First-principles data

With LDA, we obtain for Y2ZnIn (space group Fm-3m) (+1.5% biaxial strain in the (110) plane) a minimum optical phonon frequency ω$_{min}$ at the Γ point (imaginary modes negative) of 94.01 1/cm. Calculations on MgAgSbO$_4$ (space group I$\bar{4}$, No. 82) with MACE-MPA-0 (machine-learned potential) yield a minimum optical phonon frequency ω$_{min}$ at the Γ point (imaginary modes negative) of 46.90 1/cm. Calculations on Sn$_3$ZrS$_7$Se (space group P3m1, No. 156) with r2SCAN+rVV10 yield a minimum optical phonon frequency ω$_{min}$ at the Γ point (imaginary modes negative) of 17.65 1/cm. Calculations on Ni$_3$Mo (space group I4/mmm, No. 139) (lattice fixed to that of MoPt$_3$) with EAM (force field) yield a minimum optical phonon frequency ω$_{min}$ at the Γ point (imaginary modes negative) of 93.31 1/cm. Calculations on R-niobium pentoxide (uniaxial [001] strain of -3%) with r²SCAN (remark: doubtful) yield a minimum optical phonon frequency ω$_{min}$ at the Γ point (imaginary modes negative) of 58.94 1/cm. Calculations on ZnY$_6$GeN$_8$ (space group P$\bar{4}$2m, No. 111) with PET-OMAD-S (machine-learned potential) yield a minimum optical phonon frequency ω$_{min}$ at the Γ point (imaginary modes negative) of 74.82 1/cm, a κ$_l$,avg (300 K) of 4.908 W/(m K), a phonon thermal conductivity perpendicular to the c-axis at room temperature of 5.464 W/(m K), a lattice thermal conductivity parallel to c (300 K) of 3.796 W/(m K) and an average lattice thermal conductivity of the isotopically pure crystal at room temperature of 4.927 W/(m K). With MACE-MPA-0 (machine-learned potential), we obtain for Nb4CuGa (space group I422) a minimum optical phonon frequency ω$_{min}$ at the Γ point (imaginary modes negative) of 69.22 1/cm. Calculations on Zn$_3$CuTe$_4$ (space group P$\bar{4}$3m, No. 215) ((110) biaxial strain, ε = +2%) with GGA-PBEsol yield a minimum optical phonon frequency ω$_{min}$ at the Γ point (imaginary modes negative) of 55.65 1/cm. Calculations on MgScTiCSn (space group Pmmm, No. 47) (uniaxial [010] strain of +1.5%) with HSE03 yield a minimum optical phonon frequency ω$_{min}$ at the Γ point (imaginary modes negative) of 122.8 1/cm. With rVV10, we obtain for BiSeI (space group C2/m) a minimum optical phonon frequency ω$_{min}$ at the Γ point (imaginary modes negative) of 34.40 1/cm. Calculations on VO2 (space group Fm-3m) with LDA yield a minimum optical phonon frequency ω$_{min}$ at the Γ point (imaginary modes negative) of 58.40 1/cm. With HSEsol, we obtain for AlB2-type tantalum diboride a minimum optical phonon frequency ω$_{min}$ at the Γ point (imaginary modes negative) of 418.7 1/cm.